When hexagonal Ag3Al (11-20) (P-6m2) (film thickness 5.8 Å) is calculated with HSE, the theoretical band gap is 0.00 eV.
We ran GGA-PBEsol on Ba3SrAu6 (Amm2) and found that its formation energy is -0.67 eV per atom.
When the (100) surface of Ir3Co (Imm2) (4.0 Å film) is calculated with HSE12s, the theoretical band gap is 0.00 eV.
When the point defect Sn_Tl in cubic AgFr2I6Tl (Fm-3m) (on 1 of 4 sublattice sites) is calculated with GGA-PBEsol (remark: doubtful), the density of states within about 0.4 eV of the Fermi level is 0.296 states/eV per atom.